Computed values

r2SCAN+rVV10 predicts that the reaction Ge-Ge + HCl → Ge-Cl + H-Ge of one molecule with one Ge-Ge bond in GeSe (amorphous) (at one 2.47 Å bond picked as typical, with the attacked Ge bonded to 2 Se and 2 Ge, and the leaving Ge to 2 Se and 2 Ge at angles of 91°, 102° and 151° to the bond, in the product) (remark: a learned potential made the glass) has a partial charge of the attacked germanium from Bader analysis of 0.86 e, a Bader charge on the leaving Ge atom of 0.83 e, an AIM charge on the chlorine atom from the reactant molecule of -0.60 e and a QTAIM charge of the transferred H atom of -0.33 e. r2SCAN+rVV10 predicts that the reaction Ge-Se + HF → Ge-F + H-Se of one molecule with one Ge-Se bond in GeSe2 (amorphous) (at one 2.56 Å bond picked for a low transition state, with the attacked Ge bonded to 2 Se, and the leaving Se to 2 Ge at an angle of 111° to the bond, before the molecule comes) (remark: a learned potential made the glass) has a partial charge of the attacked germanium from Bader analysis of 0.72 e and a Bader charge on the leaving Se atom of -0.56 e.